First-principles data

clean monoclinic HfO2(-111), reaction HfCp(NMe2)3 → Hf(C5H5)(NMe2)2* + NMe2* (dissociative adsorption), 1.31 nm² simulation cell / HSE06-D3(BJ)//r2SCAN+rVV10 (remark: r2SCAN+rVV10 missed its lab check on barriers; a higher saddle may lie on the way; the saddle covers only a later part of the step; the saddle covers only part of the step; the saddle may be that of another motion) / reverse barrier 0.84 eV
Si30B8O72 model of borosilicate glass with four B for every 15 Si, one CO2 molecule, most stable site in a single supercell, center 2.85 Å from the nearest unperturbed host atom, shortest guest–host distance d(C–O) = 2.86 Å / rev-vdW-DF2 on r2SCAN+rVV10 geometries (remark: not checked against measurements; the glass is a bond-switching model) / insertion energy (from the gas phase, negative when bound) -0.39 eV
dissociation of adsorbed CH3CH2OH into adsorbed CH3CH2O and H on Rh(111) at an EtCp precoverage of 1.9 nm⁻², periodic surface cell of 1.57 square nanometres / optB88-vdW//rev-vdW-DF2 (remark: not checked against measurements) / energy change of the surface reaction, each species adsorbed on its own -0.12 eV
surface decomposition of CH3CHCH2* to CH3CCH2* + H* on the Al termination of NiAl(100) / rev-vdW-DF2 (remark: not checked against measurements) / energy change of the surface reaction, each species adsorbed on its own 0.13 eV
surface step Co(CO)3(NO)(ads) → Co(CO)3(ads) + NO(ads) on Al/Co-terminated CoAl(110) with a preadsorbed H coverage of 4.4 nm⁻², periodic surface cell of 0.91 square nanometres / RPBE//rev-vdW-DF2 (remark: the program warned about an electronic state; the clean surface's value is doubtful) / change in transition-state energy from the clean surface, with both energies relative to the gas 0.58 eV
the reaction Ru(acac)* → Ru(CH3C(O)CHC(CH2)O)* + H* on Al/Ru-terminated RuAl(110), acac: acetylacetonate / rev-vdW-DF2 / C-H bond length in the transition state (breaking bond) 1.44 angstrom / absolute value of the transition-state imaginary frequency, frozen slab 727 cm-1 / total net Bader charge of the adsorbed species in the TS geometry -1.41 e / ΔZPE‡ (forward) -0.16 eV
GaInO4Zn (#10), (Zn_Ga + N_O) complex, ordered cation arrangement, at the O site with 2 Ga and 2 Zn nearest neighbours, mean distance 1.99 Å, net magnetization 2 μB in charge state +2 and 1 μB in charge state +1, metastable structure in charge state +1 / HSE06 + one-dimensional multiphonon theory (remark: one charge is never the lowest (negative U); depends on where the coupling is taken; such values missed their lab check badly, and real capture can be far faster) / hole trapping cross-section at 300 K, direct multiphonon mechanism, trap charge +1 before capture 2.2e-21 cm² / hole trapping cross-section at 150 K, direct multiphonon mechanism, trap charge +1 before capture 1.2e-22 cm² / hole trapping cross-section at 450 K, direct multiphonon mechanism, trap charge +1 before capture 9.6e-21 cm² / hole capture coefficient C_p at 300 K by direct multiphonon capture, initial charge state +1 1.8e-14 cm³/s / activation energy of the hole capture cross section near 300 K for charge state +1 0.10 eV
GaN(0001) 2×2 (N adatoms, H-covered), reaction Ga(CH3)3(g) + H* → Ga(CH3)2* + CH4(g) (exchange with a surface group; the molecule's C atom bonds to the surface group's H atom, and the rest of the molecule stays on the surface) at a surface N adatom, 1.05 nm² simulation cell / transition-state theory on ωB97M-V//r2SCAN+rVV10 (remark: not checked against measurements; a lower path may exist) / log10 of the rate constant in s⁻¹ from the adsorbed state at 700 °C 6.4 / log10 of the rate constant in s⁻¹ from the adsorbed state at 900 °C 7.6 / log10 of the rate constant in s⁻¹ from the adsorbed state at 1100 °C 8.4